Simulation summary

r²SCAN with HSE06 band edges predicts that an oxygen-on-carbon substitution (OC) in 3C-silicon carbide (F-43m, #216) (best-case growth conditions for incorporation, μ_O = -4.53 eV and μ_C = -0.59 eV with the elemental standard states as zero) (remark: not checked against measurements) has an E<sub>form</sub> at the VBM (q = +2) of -0.63 eV, an E<sub>form</sub> at the VBM (q = +1) of 1.29 eV and a ΔH<sub>f</sub> (E<sub>F</sub> = E<sub>VBM</sub> + E<sub>g</sub>/2) of 1.59 eV.